First-principles data

Calculations on LaGa3Al2 in P-3m1 with r2SCAN yield a volume per atom of 20.0 Å³/atom.
With PET-OMat-S (machine-learned potential), we obtain for TaPd2Al in P4/mmm (+1% (001) biaxial strain) a volume per atom of 15.5 Å³/atom.
Calculations on Y2ScRh3Ni3In3 in Imm2 (+0.5% biaxial strain in the (010) plane) with HSE06 yield a volume per atom of 17.1 Å³/atom.
Calculations on AlLa in Pm-3m with r2SCAN yield a volume per atom of 27.7 Å³/atom.
With LDA, we obtain for TlZnF3 in Pm-3m a volume per atom of 13.2 Å³/atom.
Calculations on Zr4N in Pm-3m with PBEsol yield a volume per atom of 18.3 Å³/atom.
With SCAN+rVV10, we obtain for CdSiN2 in I-42d a volume per atom of 11.7 Å³/atom.
With r2SCAN, we obtain for Li4Ag4Se3S in Cm a volume per atom of 19.5 Å³/atom.